| formula | case | theory | Si–Si distance for the bond formed in the reaction, in the product [Å] | H–Si distance for the bond formed in the reaction, in the product [Å] |
|---|---|---|---|---|
| otherwise Br-covered Si(001)-2×1 | reaction SiH4(g) → SiH3* + H* (dissociative adsorption) at the two atoms of one dimer (bare Si and bare Si), 2.36 nm² cell | r²SCAN+rVV10 | 2.35 | 1.49 |